Calculated properties

Within r²SCAN, Nb6IrSn in Pm-3 is found to have an optical reflectivity R at 450 nm of 63 %, an optical reflectivity R at 550 nm of 65 %, an optical reflectivity R at 633 nm of 65 % and an optical reflectivity R at 650 nm of 66 %. Within r²SCAN, ordered Hf2.5Ti0.5In2 in P4/mmm, #123 is found to have an optical reflectivity R at 450 nm of 47 %, an optical reflectivity R at 550 nm of 49 %, an optical reflectivity R at 633 nm of 49 % and an optical reflectivity R at 650 nm of 49 %. Ru5AlGe4 in P4/mmm, #123 was studied in r²SCAN, where its optical reflectivity R at 450 nm equals 51 %, its optical reflectivity R at 550 nm equals 44 %, its optical reflectivity R at 633 nm equals 42 % and its optical reflectivity R at 650 nm equals 42 %. ordered Mg2.5Zn0.5Ga2 in P4/mmm, #123 was studied in r²SCAN, where its optical reflectivity R at 450 nm equals 69 %, its optical reflectivity R at 550 nm equals 75 %, its optical reflectivity R at 633 nm equals 93 % and its optical reflectivity R at 650 nm equals 94 %. Within r²SCAN, ScAg3Zn2 in P6_3/mmc, #194 is found to have an optical reflectivity R at 450 nm of 46 %, an optical reflectivity R at 550 nm of 55 %, an optical reflectivity R at 633 nm of 67 % and an optical reflectivity R at 650 nm of 68 %. Ti3GaC in Pmmm was studied in r²SCAN, where its optical reflectivity R at 450 nm equals 48 %, its optical reflectivity R at 550 nm equals 50 %, its optical reflectivity R at 633 nm equals 52 % and its optical reflectivity R at 650 nm equals 52 %. HfZrCu6 in Pmm2 was studied in r²SCAN, where its optical reflectivity R at 450 nm equals 50 %, its optical reflectivity R at 550 nm equals 49 %, its optical reflectivity R at 633 nm equals 53 % and its optical reflectivity R at 650 nm equals 54 %. Ti3VN in Pm-3m, #221 was studied in r²SCAN, where its optical reflectivity R at 450 nm equals 52 %, its optical reflectivity R at 550 nm equals 51 %, its optical reflectivity R at 633 nm equals 49 % and its optical reflectivity R at 650 nm equals 49 %. LaRuGa6 in P4/mmm, #123 was studied in r²SCAN, where its optical reflectivity R at 450 nm equals 52 %, its optical reflectivity R at 550 nm equals 51 %, its optical reflectivity R at 633 nm equals 52 % and its optical reflectivity R at 650 nm equals 52 %. Within r²SCAN, ScZrInAl in P4mm, #99 is found to have an optical reflectivity R at 450 nm of 49 %, an optical reflectivity R at 550 nm of 47 %, an optical reflectivity R at 633 nm of 49 % and an optical reflectivity R at 650 nm of 49 %. Within r²SCAN, Ca3PtAl3Si2 in P-62m, #189 is found to have an optical reflectivity R at 450 nm of 42 %, an optical reflectivity R at 550 nm of 53 %, an optical reflectivity R at 633 nm of 51 % and an optical reflectivity R at 650 nm of 50 %. Ca8Rh3Ag2 in Cmmm, #65 was studied in r²SCAN, where its optical reflectivity R at 450 nm equals 51 %, its optical reflectivity R at 550 nm equals 59 %, its optical reflectivity R at 633 nm equals 63 % and its optical reflectivity R at 650 nm equals 63 %. Ca2Ir2ZnAl3 in Cm, #8 was studied in r²SCAN, where its optical reflectivity R at 450 nm equals 46 %, its optical reflectivity R at 550 nm equals 53 %, its optical reflectivity R at 633 nm equals 58 % and its optical reflectivity R at 650 nm equals 58 %. Within r²SCAN, CeRuSi in P4/nmm, #129 is found to have an optical reflectivity R at 450 nm of 46 %, an optical reflectivity R at 550 nm of 46 %, an optical reflectivity R at 633 nm of 47 % and an optical reflectivity R at 650 nm of 47 %. Within r²SCAN, Hf3TaNi12 in P4/mmm, #123 is found to have an optical reflectivity R at 450 nm of 60 %, an optical reflectivity R at 550 nm of 64 %, an optical reflectivity R at 633 nm of 60 % and an optical reflectivity R at 650 nm of 59 %. Au3AlSn2 in Pm was studied in r²SCAN, where its optical reflectivity R at 450 nm equals 75 %, its optical reflectivity R at 550 nm equals 78 %, its optical reflectivity R at 633 nm equals 78 % and its optical reflectivity R at 650 nm equals 78 %. Sc6RhTe2 in P-62m, #189 was studied in r²SCAN, where its optical reflectivity R at 450 nm equals 38 %, its optical reflectivity R at 550 nm equals 42 %, its optical reflectivity R at 633 nm equals 52 % and its optical reflectivity R at 650 nm equals 53 %. ScNi4Bi in F-43m, #216 was studied in r²SCAN, where its optical reflectivity R at 450 nm equals 62 %, its optical reflectivity R at 550 nm equals 63 %, its optical reflectivity R at 633 nm equals 65 % and its optical reflectivity R at 650 nm equals 64 %. Zr4GaGe in P4/mcc, #124 was studied in r²SCAN, where its optical reflectivity R at 450 nm equals 50 %, its optical reflectivity R at 550 nm equals 48 %, its optical reflectivity R at 633 nm equals 49 % and its optical reflectivity R at 650 nm equals 49 %. Within r²SCAN, Mg2Ni6N in Fm-3m, #225 is found to have an optical reflectivity R at 450 nm of 46 %, an optical reflectivity R at 550 nm of 41 %, an optical reflectivity R at 633 nm of 49 % and an optical reflectivity R at 650 nm of 51 %. SrHfSb2 in R-3m was studied in r2SCAN+rVV10, where its optical reflectivity R at 450 nm equals 32 %, its optical reflectivity R at 550 nm equals 32 %, its optical reflectivity R at 633 nm equals 47 % and its optical reflectivity R at 650 nm equals 48 %. Within r²SCAN, Sr2Ag4GaSn3 in P-4m2, #115 is found to have an optical reflectivity R at 450 nm of 36 %, an optical reflectivity R at 550 nm of 53 %, an optical reflectivity R at 633 nm of 67 % and an optical reflectivity R at 650 nm of 68 %. CaLaAu4 in I-4m2, #119 was studied in r²SCAN, where its optical reflectivity R at 450 nm equals 46 %, its optical reflectivity R at 550 nm equals 50 %, its optical reflectivity R at 633 nm equals 50 % and its optical reflectivity R at 650 nm equals 52 %. Na2SnBr5 in Cmcm, #63 was studied in r2SCAN+rVV10, where its optical reflectivity R at 450 nm equals 10 %, its optical reflectivity R at 550 nm equals 10 %, its optical reflectivity R at 633 nm equals 11 % and its optical reflectivity R at 650 nm equals 11 %.